Calculated properties

- Co4SiGe in P21/m, (010) surface, 7.4 Å film: PBEsol net moment 0.55 μB per atom
- tetragonal ZrTi3VN5 in I4mm, #107: HSE03 net moment 0.15 μB per atom
- trigonal LaErO3 in P3m1, #156: PBE net moment 0.60 μB per atom
- β-Co(110) surface, 3.7 Å thin film: PBEsol net moment 1.80 μB per atom
- tetragonal Fe2As(100) surface, 5.5 Å thin film: PBE net moment 1.61 μB per atom
- B20 MnSi in P213, #198: PBEsol net moment 0.46 μB per atom [expt.: saturation moment per atom 0.2 μB (below Curie temperature)]
- α-Fe(001) surface, 8.4 Å thin film: WC net moment 2.49 μB per atom
- rhombohedral V2MnGaO6 in R3, #146: LDA net moment 0.80 μB per atom
- rutile VO2(001) surface, 5.7 Å thin film: vdW-DF2 net moment 0.33 μB per atom
- Au, (111) thin film, t ≈ 12 Å, outermost Au atoms replaced with Fe: PBEsol net moment 1.24 μB per atom
- MnBi2Te4 in R-3m, sheet, 2 layers: optB88-vdW net moment 0.71 μB per atom
- monoclinic MnPd4Zn in P21/m, #11: PBE (remark: not the ground state) net moment 0.77 μB per atom
- tetragonal KFe2As2(101) surface in I4/mmm, #139, 7.2 Å thin film: PBEsol net moment 0.68 μB per atom
- rhombohedral Fe3Co2(0001) surface in R-3m, #166, 4.1 Å thin film: PBE net moment 2.37 μB per atom
- monoclinic Co2Cu(001) surface in P2/m, #10, 18.2 Å thin film: rev-vdW-DF2 net moment 1.08 μB per atom
- orthorhombic FeCoB2 in Amm2, #38: vdW-DF-cx net moment 0.21 μB per atom